First-principles data

Within a mean-field microkinetic model on RPBE//rev-vdW-DF2 (worse than guessing on published processes), the thermal ALD recipe for NiSi2 on silicon-terminated NiSi2(111) with Ni(iPr-dad)2 dosed before Si2H6 (doses: 10 Pa for 2 s then 100 Pa for 10 s, with 5 s purges, iPr-dad: 1,4-diisopropyl-1,4-diazabutadiene) (remark: this model missed its lab check; growth from the precursor alone may be false; the model has no sink for the precursor's carbon, so any that stays limits growth; no growth of NiSi2; that may be false, as this functional puts deposition too far uphill) is found to have a net Ni growth per cycle at 400 °C of 0.00 atoms/nm² and a net Si growth per cycle at 400 °C of 0.00 atoms/nm².